Calculated properties

Task: estimate the LAK on r2SCAN geometries result for an O atom (bonded to 2 In and 1 Zn at 1.94 to 2.16 Å) in low-density amorphous InGaZnO<sub>4</sub> (5.24 g/cm³) (melt-quench model no. 4, without defects) (remark: such values missed their lab check; a learned potential made the glass).
Answer: quadrupole coupling C_Q of ¹⁷O 3.12 MHz